Calculated properties

[Ga(NH<sub>2</sub>OH)(H<sub>2</sub>O)<sub>5</sub>]³⁺(aq) ⇌ [Ga(NH<sub>2</sub>OH)(OH)(H<sub>2</sub>O)<sub>4</sub>]²⁺(aq) + H⁺(aq), ligand, in any protonation state: hydroxylamine by ωB97M-V/SMD//B3LYP-D4 with 12 explicit outer waters (remark: this method missed its lab check; the method's mean absolute error on like measurements is 1.6 log units) → pKa at 25 °C 1.3, standard Gibbs energy of reaction at 25 °C 7.7 kJ/mol
bare Cu(111) slab, MoCl5 adsorbed on a full inhibitor layer of butylphosphonic acid (bound by BuPO3H2 → PC4H10O3* + ½ H2; 5.4 per nm²), 10 Pa gas pressure, 1.48 nm² cell by transition-state theory on optB88-vdW//r²SCAN+rVV10 (remark: not checked against measurements; the adsorbed precursor is ionized, so this holds only at about one per cell; with estimated vibrations) → log10 of the equilibrium fractional coverage by the intact molecule, ignoring reactions (400 °C) -6.6
aqueous cleavage of the Si-Si bond of SiF-Si across the dimer of a nine-atom cage cut from Si(100) and capped with H (a cluster model of silicon) by water, in neat water with 3 additional explicit waters, direct route without adduct formation by ωB97M-V/SMD//B3LYP-D4 (remark: this method missed its lab check; a lower path may exist) → Gibbs energy barrier at 25 °C (largest rise from the reactants or any minimum reached first) 81.9 kJ/mol, log10 of the Eyring rate per bond in s⁻¹ (25 °C, in pure water) -1.6
clean C54-TiSi<sub>2</sub>(001) slab, N atom (bonded to H and 2 C, and to Ti of the surface) of intact adsorbed pyrrole, θ = 0.64 nm⁻² by r²SCAN ΔSCF on r²SCAN+rVV10 geometries (remark: not checked against measurements; the thin slab distorts; the surface is metastable, as it has a lower form) → core-level N 1s binding-energy shift (relative to N bonded to H and 2 C in gaseous pyrrole, after adding the adsorbate-free surface's work function) -2.24 eV, initial-state part of the N 1s shift (relative to N bonded to H and 2 C in gaseous pyrrole, after adding the adsorbate-free surface's work function) 0.42 eV, final-state (screening) part of the N 1s shift (relative to N bonded to H and 2 C in gaseous pyrrole, after adding the adsorbate-free surface's work function) -2.66 eV
H at an interstitial site in amorphous In-Ga oxide (In:Ga = 3:1 at. ratio), model 5 (180 atoms/cell), Fermi level at E<sub>C</sub>, reservoir ½H<sub>2</sub> by HISS (remark: a learned potential made the glass; the activation energy is too high, to judge by measurements) → lowest formation energy plus long-range migration barrier (charge +1) 0.47 eV
cubic tantalum metal (No. 229), pure shear stress on the (123) plane in the [11-1] direction by GGA-PBEsol (remark: the same calculation in r2SCAN missed its lab check; the functionals may not fail in the same way) → ideal shear strength (first peak of the true stress) 10.1 GPa
cubic boron nitride, As<sub>B</sub> center by DD-RSH-CAM → zero phonon line (hole capture at charge +1) 4.52 eV, relaxation energy (hole capture at charge +1) 1.45 eV, mean phonon energy (hole capture at charge +1) 98 meV, lower bound on the Huang Rhys factor (hole capture at charge +1) 14.9, classical barrier to nonradiative capture (hole capture at charge +1) 1.61 eV, emission peak if radiative (hole capture at charge +1) 3.06 eV
SiCl<sub>2</sub>I_ads → SiClI_ads + Cl_ads on silicon-terminated CoSi<sub>2</sub>(111) by harmonic transition-state theory on r²SCAN+rVV10//rev-vdW-DF2 (remark: the same calculation in rev-vdW-DF2 missed its lab check on barriers) → log10 of the forward rate constant in s⁻¹ (200 °C) 9.9, log10 of the forward rate constant in s⁻¹ (300 °C) 10.4, log10 of the forward rate constant in s⁻¹ (400 °C) 10.7, log10 of the backward rate constant in s⁻¹ (300 °C, per site at unit coverages) 9.0
an extra La atom in hydrogenated amorphous silicon, with 10% H, charge +3, Fermi level at mid-gap, mean over cells' lowest sites by HSE06 on r²SCAN geometries (remark: not checked against measurements; a learned potential made the glass; the glass settled further in some cells) → solution energy (against a free La atom) -4.73 eV
gas-phase dissociative electron attachment e⁻ + P(tBu) → P⁻ + tBu by r²SCAN-D4//ωB97X-D3(BJ) (remark: not checked against measurements) → thermochemical threshold energy at 0 K 1.49 eV
adsorbed CH<sub>3</sub>CH<sub>2</sub>C(O)CHCHCHCHCH on Mo(110) by r²SCAN+rVV10//rev-vdW-DF2 (remark: the same calculation in rev-vdW-DF2 missed its lab check) → formation energy (against CH4(g), H2O(g) and H2(g)) 5.03 eV
H<sub>3</sub>PO<sub>4</sub> attack on the germanium model cluster Ge(GeH<sub>3</sub>)(OH)<sub>2</sub>-GeH<sub>3</sub> with Ge–Ge bond rupture in aqueous solution, 3 extra explicit H2O, [etchant] = 1 M, associative pathway by r²SCAN-D4/SMD//B3LYP-D4 (remark: this method missed its lab check; ωB97M-V's barriers for Ge and SiGe are far above those from measured etch rates) → Gibbs energy barrier at 25 °C (largest rise from the reactants or any minimum reached first) 129.5 kJ/mol, log10 of the Eyring rate per bond in s⁻¹ (25 °C, 1 mol/L of etchant) -9.9
pristine NiSi(010) in the Pnma setting with b as the smallest lattice parameter, C atom (in C2H6Al; bonded to 3 H and Al) of reacted AlMe3 (split into C2H6Al (on Ni and Si) and CH3 (on Si)), θ = 0.89 nm⁻² by PBEsol ΔSCF on r²SCAN+rVV10 geometries (remark: not checked against measurements; the thin slab distorts; the surface is metastable, as it has a lower form; other products may be lower) → core-level C 1s binding-energy shift (relative to C bonded to 3 H and Al in gaseous AlMe3, after adding the adsorbate-free surface's work function) -1.45 eV
gas-phase dissociative ionization e⁻ + SiH(NHtBu) → SiH⁺ + NHtBu + 2 e⁻ by PBE0-D3(BJ)//ωB97X-D3(BJ) (remark: not checked against measurements) → thermochemical threshold energy at 0 K 12.29 eV
unsupported (100) nanosheet comprising 8 cationic layers of t-HfO<sub>2</sub> (P42/nmc), indexed with a = 3.6 Å, b = 3.6 Å, c = 5.2 Å, coverage of 1 NH<sub>3</sub> per 37 Å² on each surface by LDA on r²SCAN+rVV10 geometries (remark: not checked against measurements; it may have no barrier to the lower form; only metastable) → surface energy (mean of both faces, relative to the crystal and free NH3 at 0 K) 1.0 J/m², energy relative to the bulk monoclinic (P21/c) phase and free NH3 at 0 K 399.9 meV per cation
cubic MoZn<sub>7</sub> (No. 225), crystal structure from r2SCAN by r²SCAN+SOC → ballistic conductance per area (across the (001) plane) 0.474 ×10¹⁵ S/m², ballistic conductance per area (across the (110) plane) 0.450 ×10¹⁵ S/m², ballistic conductance per area (across the (111) plane) 0.442 ×10¹⁵ S/m²
V_O in amorphous Ga-Zn-O (Ga:Zn = 1:1 at. ratio), 162-atom model no. 7 by HISS (remark: a learned potential made the glass; not checked against measurements) → transition level below conduction band (+2/0, between each charge's most stable site) 0.39 eV
α-cristobalite SiO<sub>2</sub>(101) at a hydroxyl coverage of 4.9 nm⁻² (one OH per silanol Si), reaction O-AlEt2* + H → O-AlEt(CH2CH2)* + H2 (hydrogen abstraction by a radical; following O-H* + AlEt3 → O-AlEt2* + C2H6; the grafted Al is bonded to one O and one OH of the surface), 1.63 nm² supercell by HSE06-D3(BJ)//r²SCAN+rVV10 (remark: not checked against measurements; no other adsorption site was searched) → adsorption energy before reaction (negative if bound) 0.04 eV
one P atom replacing one Al atom 4.7 Å under the Al-terminated (001) face of theta-phase CuAl<sub>2</sub> by rev-vdW-DF2 (remark: this method missed its lab check on pure metals) → substitution energy (P taken from gaseous PH3 minus 3/2 H2, Al returned to solid Al) 0.27 eV
gas-phase EI fragmentation IrI(CO)₃ + e⁻ → [Ir(CO)₃]⁺ + I + 2e⁻ by CCSD(T)//ωB97X-D3(BJ) (remark: not checked against measurements) → thermochemical threshold energy at 0 K 10.61 eV
H–Si(110) (every top-layer Si singly H-terminated), reaction Si-H* + aniline → Si-NHPh* + H2, 1.25 nm² supercell by rev-vdW-DF2//r²SCAN+rVV10 (remark: r2SCAN+rVV10 missed its lab check on barriers) → activation barrier (from the adsorbed state) 2.17 eV, transition-state energy (relative to the separated reactants) 1.69 eV
TS2 of aqueous Si-N scission by HF<sub>2</sub>⁻ (silicon nitride modeled as the cluster Si(NH<sub>2</sub>)<sub>2</sub>(OH)-NHSiH<sub>3</sub>), 3 further explicit waters, etchant at 1 mol/L, associative path; at this point: H transfer by ωB97M-V/SMD//B3LYP-D4 → Si-N Wiberg bond order (bond to the leaving group) 0.50, intrinsic atomic orbital charge on the central Si 1.82 e, intrinsic atomic orbital charge on the leaving N -1.04 e
unsupported 4-cation-layer ZrO<sub>2</sub> (110) slab cleaved from the monoclinic P21/c phase, nothing adsorbed on either face by r²SCAN+rVV10 (remark: the same calculation in HSE06 missed its lab check; the k-mesh can miss a band edge) → ionisation energy (from the bulk band edge, mean of both faces) 6.16 eV
β-Si<sub>3</sub>N<sub>4</sub>(0001) with 6.0 NH<sub>2</sub>/nm² and 6.0 NH/nm², band of the C-H stretch of CH3 bonded to N (the highest in wavenumber of 3 such; one mode per cell) at the reacting site after the step N-H* + SiMe2(NMe2)2 → N-SiMe(NMe2)2* + CH4, cell area 1.5 nm² by rev-vdW-DF2 (remark: such values missed their lab check in r2SCAN+rVV10; the product may have lower forms) → harmonic wavenumber 3049 cm-1